Computed values

hexagonal MoTe2(0001) with a Ca2ZnN2(001) overlayer | r2SCAN+rVV10 with HSE06 band edges | barrier height for holes going from the film to the substrate 0.499 eV | barrier height for electrons going from the substrate to the film 0.890 eV
P-3m1 NiTe2(0001) on P213 OsSi(100) | r2SCAN+rVV10 (remark: this method failed a lab check: work of separation) | work of separation 1.70 J m-2
CaF2(110) with a ZnV2O6(10-1) overlayer | r2SCAN+rVV10 with HSE06 band edges | barrier height for holes going from the film to the substrate 2.19 eV | barrier height for electrons going from the substrate to the film -3.72 eV
LaSb(100) covered by Zr3Al3C5(0001) | r2SCAN+rVV10 | work of separation 1.36 J m-2 | smallest cross-interface atomic separation 2.72 angstrom | CPD -1.13 eV
TmOI(001) covered by TiAl3(001) | r2SCAN+rVV10 (remark: this method failed a lab check: work of separation) | work of separation 0.678 J m-2
CaMg2N2(10-11) covered by BiInO3(100) | r2SCAN+rVV10 | work of separation 1.61 J m-2 | smallest cross-interface atomic separation 1.94 angstrom | dipole potential step across the interface 2.06 eV
In2Se3-tet/HfNI vdW heterojunction | r2SCAN+rVV10 | areal binding energy 13.5 meV Å⁻² | interlayer distance 3.67 angstrom | interlayer dipole step 0.0727 eV
tetragonal Ni2CaP2 in I4/mmm | r2SCAN | shear modulus 82 GPa | Young's modulus E 201 GPa
monolayer GaSe on Mo(110) | r2SCAN+rVV10 | rigid work of separation 1.33 J m-2 | interlayer distance 2.40 angstrom | work function Φ of the contact 4.65 eV | VL shift on addition of the two-dimensional layer -0.319 eV
InP(110) covered by Ag3PO4(110) | r2SCAN+rVV10 | work of separation 1.18 J m-2 | smallest cross-interface atomic separation 2.13 angstrom | dipole potential step across the interface 0.336 eV
Cmcm TiSi2(001) on C2/m AlWO4(20-1) | r2SCAN+rVV10 with HSE06 band edges (remark: this method failed a lab check: a barrier's change between two metals on one substrate) | n-SBH 0.343 eV | p-SBH 1.99 eV
R-3c AlF3(10-11) on P-6m2 GaSe(0001) | r2SCAN+rVV10 | work of separation 0.147 J m-2 | smallest cross-interface atomic separation 3.06 angstrom | dipole potential step across the interface 0.186 eV